Relaxed structures from a DFT study of the gas-phase protolysis W(CH3)4(NH2)2 + NH3 → W(CH3)3(NH2)3 + CH4

They can include metastable forms and fragments. Learned potentials proposed many of the starting structures.

A free molecule (4 C, 16 H, 2 N and 1 W atoms, singlet), relaxed in ωB97X-D3(BJ):
23
pbc="F F F"
W 0.16 0.166 -0.098
C -1.869 0.417 -0.721
H -2.185 1.455 -0.532
H -2.53 -0.253 -0.15
H -1.983 0.198 -1.792
C -0.06 -1.699 -1.235
H 0.877 -2.269 -1.333
H -0.488 -1.547 -2.238
H -0.77 -2.33 -0.669
C -0.812 0.792 1.769
H -0.105 0.932 2.601
H -1.497 -0.028 2.056
H -1.42 1.704 1.665
C 1.059 -1.26 1.218
H 0.328 -2.035 1.496
H 1.902 -1.75 0.707
H 1.427 -0.775 2.133
N 1.184 1.788 0.369
H 2.008 2.123 -0.108
H 0.999 2.325 1.202
N 1.111 0.598 -1.774
H 1.184 -0.055 -2.539
H 1.479 1.503 -2.026

A free molecule (3 C, 15 H, 3 N and 1 W atoms, singlet), relaxed in ωB97X-D3(BJ):
22
pbc="F F F"
W -0.121 0.239 0.01
C 1.954 0.621 0.458
H 2.641 -0.074 -0.043
H 2.202 1.652 0.157
H 2.095 0.542 1.546
C 0.512 -1.759 0.646
H -0.323 -2.461 0.789
H 1.127 -2.134 -0.192
H 1.141 -1.757 1.549
C -1.364 -0.978 -1.263
H -2.114 -1.484 -0.637
H -1.898 -0.325 -1.973
H -0.8 -1.734 -1.827
N -1.059 1.948 0.227
H -1 2.627 -0.518
H -1.623 2.289 0.991
N -0.956 0.043 1.807
H -1.529 0.728 2.28
H -0.862 -0.777 2.389
N 0.55 0.789 -1.789
H 1.389 1.327 -1.953
H 0.037 0.678 -2.653

The reactants' complex (4 C, 19 H, 3 N and 1 W atoms, singlet), relaxed in ωB97X-D3(BJ):
27
pbc="F F F"
W -0.001 -0.099 -0.022
C 2.028 0.742 0.354
H 2.22 0.819 1.438
H 2.192 1.742 -0.087
H 2.795 0.078 -0.071
C -2.159 0.445 -0.096
H -2.506 1 0.794
H -2.363 1.071 -0.982
H -2.79 -0.452 -0.169
C -0.842 -1.65 -1.302
H -1.431 -2.325 -0.66
H -1.527 -1.234 -2.058
H -0.07 -2.245 -1.811
C 1.161 -1.874 0.476
H 1.822 -2.087 -0.38
H 0.53 -2.757 0.651
H 1.801 -1.712 1.357
N 0.473 0.573 -1.84
H 0.047 0.243 -2.695
H 1.128 1.315 -2.046
N -0.484 -0.377 1.893
H -1.211 0.119 2.39
H 0.025 -0.974 2.529
N -0.201 2.151 0.53
H 0.096 2.701 -0.268
H -1.148 2.423 0.768
H 0.416 2.362 1.307
